First-principles data

LiUN2 (P-3m1, trigonal) was studied in r2SCAN, where its crystal density equals 7.80 g cm⁻³, its ΔE vs. competing phases equals 128 meV per atom and its cohesive energy E_c equals 5.45 eV per atom. RbLi3BeO3 (P2_1, monoclinic) was studied in r2SCAN, where its atomic volume equals 11 Å³ per atom. VCr2H5 (P63/mmc) was studied in r2SCAN, where its theoretical band gap equals 0.0 eV. Within r2SCAN+rVV10, La2CdSe4 (I-42d, tetragonal) is found to have a crystal density of 6.42 g cm⁻³, a ΔE vs. competing phases of 74 meV per atom and a cohesive energy E_c of 4.76 eV per atom. Experiment gives La2CdSe4 (Th3P4 type, I-43d) a density of 6.58 g/cm³ (X-ray density).